Simulation summary

Formula; Symmetry; Method; Remark; Mean Fermi velocity [10⁵ m/s]
LaYCu2; Fm-3m, cubic; WC; doubtful; 3.494